Compound, Symmetry, Case, Functional, Formation energy per atom [eV per atom]
Sn2GeWSe5, Pc, -, HSE06+D3, -0.45
tetragonal CoFe2, I4/mmm, -, r²SCAN, -0.17
orthorhombic Bi4Pb2InNi2, Pmn2_1, -, r²SCAN, 0.02
tetragonal LiUO2(AsO4)·4H2O, P4/n, -, r2SCAN+D4, -1.67
tetragonal Au2Fe3, I4/mmm, -, r²SCAN, 0.03
tetragonal NbTa2O3, P4/mmm, -, r²SCAN, -2.18
MgPtSi, P-62m, -, r²SCAN, -0.67
Ca7SnNb8F48, Cm, -, r2SCANh, -3.58
tetragonal Sn2NaF5, P4_2/nbc, -, r²SCAN, -2.58
orthorhombic Y7NaSi8, Pmmn, -, r²SCAN, -0.79
orthorhombic CuPtKC4, Cmme, -, r2SCAN+rVV10, -0.03
monoclinic Ta2FeMg2O8, C2/c, -, r2SCAN+U, -2.93
rhombohedral HfTmN2, R-3m, -, r²SCAN, -2.07
tetragonal NiSmAsO, P4/nmm, -, r²SCAN, -2.01
filled skutterudite Pt4BaGe12, -, spin polarization neglected, r²SCAN, -0.37
monoclinic Al11Zn3CuMo5, C2, -, r²SCAN, -0.33